Calculated properties

When the chromium cobalt boride CrCoB2 in No. 26 is calculated with PBE, the shear modulus is 168 GPa and the elastic modulus is 419 GPa.
When the thallium mercury chloride TlHgCl3 in No. 221 is calculated with r2SCAN+rVV10, the shear modulus is 12 GPa and the elastic modulus is 32 GPa.
We ran r2SCAN+rVV10 on NaSbO2(OH)2 in No. 18 and found that its shear modulus is 43 GPa and its elastic modulus is 110 GPa.
When RbKInGa2 in I4/mmm is calculated with r2SCAN, the shear modulus is 14 GPa and the elastic modulus is 35 GPa.
When RaBiO2I in No. 63 is calculated with r2SCAN+rVV10, the shear modulus is 18 GPa and the elastic modulus is 47 GPa.
We ran r2SCAN+rVV10 on Hg5O3Br in No. 2 and found that its shear modulus is 11 GPa and its elastic modulus is 29 GPa.
We ran r2SCAN on hexagonal Laves phase ScFe2 in No. 194 and found that its shear modulus is 54 GPa and its elastic modulus is 139 GPa.
We ran r2SCAN+rVV10 on PbIF in P4/nmm and found that its shear modulus is 15 GPa and its elastic modulus is 37 GPa.
When CeEuN2 in P4/mmm is calculated with r2SCAN, the shear modulus is 81 GPa and the elastic modulus is 201 GPa.
We ran PBE on TaSiAs in No. 129 and found that its shear modulus is 103 GPa and its elastic modulus is 255 GPa.
When GdCo3Be2 intermetallic in No. 191 is calculated with r2SCAN, the shear modulus is 81 GPa and the elastic modulus is 200 GPa.
We ran r2SCAN on NaAl(CO3)2 in No. 167 and found that its shear modulus is 44 GPa and its elastic modulus is 112 GPa.
When Ca2GdMg2 in I4/mmm is calculated with PBE, the shear modulus is 14 GPa and the elastic modulus is 35 GPa.
We ran r2SCAN on GdB2 in P6/mmm and found that its shear modulus is 121.5 GPa and its elastic modulus is 287 GPa.
When the beryllium aluminum carbide BeAl2C2 in No. 166 is calculated with r2SCAN, the shear modulus is 132 GPa and the elastic modulus is 318 GPa.
We ran r2SCAN+rVV10 on Hg2O in C2/c and found that its shear modulus is 10 GPa and its elastic modulus is 27 GPa.
We ran r2SCAN on the ruthenium boride RuB in No. 194 and found that its shear modulus is 221 GPa and its elastic modulus is 539 GPa.
When Tl2Pb2Se3 in R-3m (no spin) is calculated with r2SCAN+rVV10, the shear modulus is 20 GPa and the elastic modulus is 50 GPa.
We ran r2SCAN on SrTiGeO5 in C2/c and found that its shear modulus is 49 GPa and its elastic modulus is 131 GPa.
We ran r2SCAN on C14 TaMn2 and found that its shear modulus is 115 GPa and its elastic modulus is 260 GPa.
We ran PBE on C15 PrPt2 and found that its shear modulus is 66.7 GPa and its elastic modulus is 174 GPa.
When the scandium copper silicide ScCuSi in No. 62 is calculated with PBE, the shear modulus is 63 GPa and the elastic modulus is 159 GPa.
We ran r2SCAN on Yb2CdPb in Fm-3m and found that its shear modulus is 23.9 GPa and its elastic modulus is 61 GPa.
When Ni5PtZn2 intermetallic in No. 139 is calculated with r2SCAN, the shear modulus is 77 GPa and the elastic modulus is 205 GPa.
When the samarium copper sulfide SmCuS2 in No. 14 is calculated with r2SCAN+rVV10, the shear modulus is 46 GPa and the elastic modulus is 117 GPa.
We ran r2SCAN on Y3CoIr2Sn3 intermetallic in No. 189 and found that its shear modulus is 46 GPa and its elastic modulus is 123 GPa.
When HgTlSi7As in No. 156 is calculated with r2SCAN+rVV10, the shear modulus is 25 GPa and the elastic modulus is 64 GPa.
We ran r2SCAN+rVV10 on Ra2HgBi2 intermetallic in No. 36 and found that its shear modulus is 13.4 GPa and its elastic modulus is 34.6 GPa.
We ran r2SCAN on SrPt intermetallic in No. 221 and found that its shear modulus is 27 GPa and its elastic modulus is 71 GPa.
We ran r2SCAN on Tl2ScS2Cl in No. 11 and found that its shear modulus is 15 GPa and its elastic modulus is 38 GPa.
When Au7P10I in No. 162 is calculated with r2SCAN, the shear modulus is 41 GPa and the elastic modulus is 107 GPa.
When In2Ti3TeO12 in No. 5 is calculated with r2SCAN, the shear modulus is 83 GPa and the elastic modulus is 215 GPa.